{"compound": "NbVSi", "space_group": "Pnma", "method": "DFT (r2SCAN)", "shear elastic modulus [GPa]": 124, "Young's modulus E [GPa]": 311}
{"compound": "TiRe2Al", "space_group": "Fm-3m", "method": "DFT (r2SCAN)", "shear elastic modulus [GPa]": 61, "Young's modulus E [GPa]": 169}
{"compound": "Cu₄Rb₃Br₁₂", "space_group": "Im3̄m", "method": "r2SCAN+rVV10", "shear elastic modulus [GPa]": 17, "Young's modulus E [GPa]": 45}
{"compound": "Rb2ScF5", "space_group": "P4/mmm", "method": "r2SCAN+rVV10", "shear elastic modulus [GPa]": 14, "Young's modulus E [GPa]": 35}
{"compound": "Mn2RuPt", "space_group": "I4/mmm", "method": "DFT (r2SCAN)", "shear elastic modulus [GPa]": 117, "Young's modulus E [GPa]": 289}
{"compound": "alpha-FeO₂H", "method": "DFT (r2SCAN)", "shear elastic modulus [GPa]": 68, "Young's modulus E [GPa]": 171}
{"compound": "Rh₃TaH", "space_group": "Pm3̄m", "method": "DFT (r2SCAN)", "shear elastic modulus [GPa]": 142, "Young's modulus E [GPa]": 366}
{"compound": "CdMg₂Nd", "space_group": "Fm3̄m", "method": "DFT (r2SCAN)", "shear elastic modulus [GPa]": 29.8, "Young's modulus E [GPa]": 74}
{"compound": "Ni2B7P11", "space_group": "Imm2", "method": "DFT (PBE)", "shear elastic modulus [GPa]": 125, "Young's modulus E [GPa]": 295}
{"compound": "AgCsO", "space_group": "I4/mmm", "method": "r2SCAN+rVV10", "shear elastic modulus [GPa]": 10, "Young's modulus E [GPa]": 26}
{"compound": "half-Heusler IrZrAs", "method": "DFT (r2SCAN)", "shear elastic modulus [GPa]": 68, "Young's modulus E [GPa]": 179}
{"compound": "GaPt₂Y", "space_group": "P6₃/mmc", "method": "DFT (PBE)", "shear elastic modulus [GPa]": 42.7, "Young's modulus E [GPa]": 115}